Simulation summary

crystal & system & theory & remark & principal ²⁷Al hyperfine value (smallest in size) [MHz] & principal ²⁷Al hyperfine value (middle in size) [MHz] & principal ²⁷Al hyperfine value (largest in size) [MHz] \\
\hline
α-aluminum oxide & complex formed by a Mg-on-Al substitution and a C-on-O substitution, charge -1, spin 1, about C1 symmetry, nucleus: Al with 5 O at 1.85 to 2.00 Å and 1 C at 1.93 Å, 1.93 Å from the atom with the most spin & HSE06 & the isotropic part lacks core polarization & 19.7 & 20.9 & 35.8 \\
wurtzite aluminum nitride & complex formed by a N interstitial and an Y-on-Al substitution, charge +1, spin 1, about C1 symmetry, nucleus: Al with 4 N at 1.84 to 1.88 Å, 2.75 Å from the atom with the most spin & HSE06 & the isotropic part lacks core polarization & 23.4 & 23.8 & 39.3 \\